Simulation summary

In₂Mn₂O₇ in Fd3̄m, temperature: 300, mass of: In, mass: 175.0 by Boltzmann equation in r2SCAN, with In's mass set to 175 (remark: without scattering by spins) → κl,b (300 K, BTE, r2SCAN, mass substitution on one element) 2.85 W m⁻¹ K⁻¹, c-axis lattice thermal conductivity at 300 K from the Boltzmann transport equation in r2SCAN with the atomic mass of one element altered 2.85 W m⁻¹ K⁻¹
(221) A15 GeMo₃ surface by r²SCAN → vacuum work function 4.2 eV
Zr8ON2 in C2/m by r²SCAN → E_f -1.3 eV atom⁻¹
PaBe13 in Fm-3c by r²SCAN → volume 9 Å³/atom
V₃Zn in Cmmm by r²SCAN → shear modulus G 47 GPa, Young's modulus (Y) 126 GPa
Ba₂IrO₅ in Pnma, temperature: 300 by HSE06 (remark: without scattering by spins) → HSE06 BTE lattice thermal conductivity κL in the best-conducting direction at 300 K 1.84 W m⁻¹ K⁻¹, κL,avg (300 K, isotopically pure, BTE, HSE06) 1.17 W m⁻¹ K⁻¹, aa component of the lattice thermal conductivity tensor at 300 K (phonon Boltzmann equation, DFT-HSE06) 0.94 W m⁻¹ K⁻¹, bb component of the lattice thermal conductivity tensor at 300 K (BTE with HSE06 force constants) 1.84 W m⁻¹ K⁻¹, lattice thermal conductivity along the c axis at 300 K (BTE, HSE06) 0.71 W m⁻¹ K⁻¹
Ge₆N₁₁Y₃ in P4bm by r²SCAN → net spin moment 0.0 μB per atom
Cl₆Ga₂Tc in Fm3̄m by time-dependent r2SCAN → main EELS peak energy (TDDFT) 22.2 eV
AuDyIn₂ in I4/mmm by r²SCAN → shear modulus G 34 GPa, Young's modulus (Y) 89 GPa
ScZrTi2As2 in I4mm by r2SCAN, for the best-conducting or the mean polarisation (remark: above a zero of ε1 at 0.39 eV that is too damped to count) → lowest plasmon excitation energy (polarization-averaged or polarized along the best-conducting direction) 18.34 eV
O₁₁Pb₉Ti in P4 by r2SCAN+rVV10 → shear modulus G 20 GPa, Young's modulus (Y) 49 GPa
Bi₄SnTe₇ in P3̄m1 by HSE06+D3 → net spin moment 0.0 μB per atom
Mo₂Nb₂Ta in Cmcm by Eliashberg theory (on r2SCAN's linear response, with PBEsol's spin-orbit correction) → λ⟨ω²⟩ (r2SCAN, with any SOC correction) 204 meV², r2SCAN logarithmically averaged phonon energy ħω_log, with the spin-orbit coupling correction if any 15.7 meV
AgAs₂Ga₃Se₂ in P4̄m2 by HSE06 → theoretical Eg^dir 0.94 eV
O₉YZr₄ in P1 by HSE06 → optical birefringence at a wavelength of 193 nm based on the HSE06 electronic structure 0.100, HSE06 refractive index at 193 nm 2.63
Mg2HgN2 in I4/mmm by r²SCAN → theoretical band gap 0.0 eV
Zr3GeO8 in I-42m by r2SCAN, of the electrons alone, at long wavelengths → refr. index 2.187, birefringence δ 0.086
CrB-type YGe in Cmcm by r²SCAN → width of the photon-energy interval showing hyperbolic behaviour 0.45 eV, C*ab 5, lightness in CIE L*a*b* colour space 71, red–green coordinate a* -2, yellowness (b*) -4, plasma energy (minimum over polarisation directions) 1.99 eV
Li8SiO6 in P63cm by r²SCAN → bulk modulus K 85 GPa
CaAg10Zn2 in C2/m, no spin by r²SCAN → mass density 8.78 g cm⁻³, cohesive energy Ec 2.70 eV atom⁻¹, D(EF) 0.30 per eV per atom
HfCu in Cmcm by rev-vdW-DF2 → mass density 11.99 g cm⁻³, ΔE vs. competing phases 53 meV atom⁻¹, D(EF) 0.89 per eV per atom
(112̄0) CoS₆Ti₃ surface in R3̄ by r²SCAN → vacuum work function 5.4 eV
Ag₂CdS₃SeSi in Cm by r²SCAN → mass density 4.79 g cm⁻³, ΔE vs. competing phases 25 meV atom⁻¹, cohesive energy Ec 3.39 eV atom⁻¹
CaBeSe2 in I-42d by r²SCAN → volume 22 Å³/atom